Computed values

According to r2SCAN meta-GGA, the tetragonal CoNi2Zn (110) surface [P4/mmm] (film 7.1 angstroms in thickness) has a work function of 4.7 eV.
At the HSE06 hybrid DFT level, a Te substitutional on Se in tetragonal Co2AuSe4 [I4_1/amd] (substitution level 1/16) shows a substitution energy of 0.3 eV.
According to HSE06 hybrid DFT, hexagonal Y3PdIn2Al3 [P-62m] (remark: doubtful: it includes the strain energy of another functional's geometry) has an energy of formation of -0.8 eV per atom.
At the PET-OMat-S (machine-learned potential) level, a Ni substitutional on Au (site 2 of 3) in orthorhombic Y2Au4ZnGa3 [C222] (substitution level 1/12) (remark: doubtful: it relaxed to a cell whose proportions differ from the given one's by over 8%) shows a substitution energy of 0.1 eV.
According to DFT-LDA, an Al substitutional on Sn in triclinic Sn2GeTe4 [P-1] (substitution level 1/10) has a density of states within about 0.4 eV of the Fermi level of 0.391 states/eV per atom.
According to DFT (PBEsol), orthorhombic PtSbSe [Pmn2_1] has an elastic Debye temperature of 215.2 K.
According to DFT-LDA, trigonal Ca3YAl8 [P3m1] has a density of states within about 0.4 eV of the Fermi level of 0.533 states/eV per atom.
At the r2SCAN meta-GGA level, rhombohedral SrNi2TeO6 [R3] shows a largest spin moment on one atom of 1.630 μB.
According to r2SCAN meta-GGA, a Nb substitutional on In in cubic InN [F-43m] (substitution level 1/16) has a lattice constant a of 5.008 Å, a mean distance from the doped site to its 4 nearest neighbours of 1.970 Å and a change in volume per atom of 0.507 %.
According to r2SCAN meta-GGA, a Mn substitutional on Cr in Ti2Cr2AlC3 MAX phase (dopant: Mn, 25%) has a density of states within about 0.4 eV of the Fermi level of 0.341 states/eV per atom, a spin polarisation near the Fermi level of 19.12 %, a net spin moment of the cell of 7.698 μB and a largest spin moment on one atom of 2.150 μB.
At the SevenNet-0 (machine-learned potential) level, Ti2TaNbO8 [Immm] shows a bulk modulus of 207 GPa.
According to r2SCAN+SOC, the (101) surface of AgCu4 [P4/mmm] (10.6 Å film) has a density of states within about 0.2 eV of the Fermi level of 0.305 states/eV per atom.
At the HSE12s level, Ti10Si7 [P-31m] shows a density of states within about 0.4 eV of the Fermi level of 0.515 states/eV per atom.
According to HSE06 hybrid DFT, a neutral Au antisite on the Sr site in tetragonal Sr2CoAuN [P4/mmm] (supercell size: 30 atoms) has a density of states within about 0.4 eV of the Fermi level of 0.339 states/eV per atom.
According to optB86b-vdW, the tetragonal MoRh4 (110) surface [I4/m] (film 12.8 angstroms in thickness) (remark: doubtful: it includes the strain energy of another functional's geometry) has a surface energy of 3.0 J/m².
According to DFT (PBEsol), the hexagonal Sc6IrAs2 (10-10) surface [P-62m] (film 19.0 angstroms in thickness) has a surface energy of 1.1 J/m².
According to DFT-LDA, the orthorhombic Ni3Al2 (100) surface [Fdd2] (film 8.4 angstroms in thickness) has a density of states within about 0.2 eV of the Fermi level of 0.657 states/eV per atom.
At the vdW-DF-cx level, the (110) surface of NaAlF4 [Cmcm] (7.1 Å film) shows an ionization potential of 8.1 eV.
According to r2SCAN+rVV10, NiTaO4 [I41md] has a calculated band gap of 0.8 eV.
According to vdW-DF2, a sheet of triclinic CoSb2O3Br2 [P-1] (2 monolayers) (remark: not the ground state) has an ionization potential of 5.8 eV.
According to PBEsol+D3(BJ), hexagonal CaAg6Ga4 [P-6m2] (remark: doubtful: it includes the strain energy of another functional's geometry) has an energy of formation of -0.1 eV per atom.
According to HSE06 hybrid DFT, an In substitutional on Au in monoclinic Sr3Pt7Au2 [C2/m] (substitution level 1/6) has a density of states within about 0.4 eV of the Fermi level of 0.403 states/eV per atom.
At the rMS-RPBEl level, a Te substitutional on As (site 4 of 4) in rhombohedral AlB3As4 [R3m] (substitution level 1/16) shows a calculated gap between filled and empty levels of 0.000 eV.
At the PBEsol+D3(BJ) level, a sheet of BSe [R3m] (2 layers) shows an ionization potential of 5.0 eV.
According to r2SCAN+SOC, a neutral W-on-Ta antisite in TaW4Mo [P21/m] (24-atom cell, from the pure elements) (remark: doubtful: it includes the strain energy of another functional's geometry) has a defect formation energy of 0.5 eV.
At the r2SCAN meta-GGA level, orthorhombic Cd3HgS2SeTe [Amm2] shows a volume of 29 Å³ per atom.
According to r2SCAN meta-GGA, the rhombohedral W4Mo3 (11-20) surface [R3m] (film 11.1 angstroms in thickness) has a density of states within about 0.2 eV of the Fermi level of 0.668 states/eV per atom.
According to EV93, a neutral Zr-site vacancy (4-fold site) in tetragonal MgZr2Rh [P4mm] (supercell size: 32 atoms) has a density of states within about 0.4 eV of the Fermi level of 0.761 states/eV per atom.
At the DFT-LDA level, the orthorhombic Ca2HfO4 (100) surface [Pbam] (film 11.4 angstroms in thickness) shows an electron affinity of 3.4 eV.
According to DFT (PBEsol), Nb substituting for U in UH2O4 [Cmce] (1 in 8) has a calculated widest gap near the Fermi level of 1.722 eV and a calculated gap between filled and empty levels of 0.000 eV.
At the HSE12 level, a neutral Zn-site vacancy (3-fold site) in monoclinic MgScZn3 [P2_1/m] (supercell size: 40 atoms) shows a density of states within about 0.4 eV of the Fermi level of 0.365 states/eV per atom.
According to r2SCAN meta-GGA, Mn substituting for Mg in MgY3Zn4 [R-3m] (1 in 4) has a substitution energy of 0.6 eV.